Computed values

MACE-MPA-0 (machine-learned potential) run on MoZrS3Te in P3m1, neutral Mo antisite on the Zr site (site 2 of 2), relative to the pure elements, supercell of 36 atoms (remark: doubtful: it includes the strain energy of another functional's geometry) finished: formation energy = 1.64 eV